* HfFe4Ni [F-43m]: RPA@PBEsol (remark: doubtful: it includes the strain energy of another functional's geometry) alloy formation enthalpy from the F-43m parent compounds HfFe5 and HfNi5 105.0 meV/atom